First-principles data

1. one F atom on suspended 1H-WSe2 monolayer with a closest-spaced top–bottom pair of Se vacancies, translocation transition state: rev-vdW-DF2 on r2SCAN+rVV10 geometries (remark: bonds of the sheet break open) total magnetic moment 1 Bohr magnetons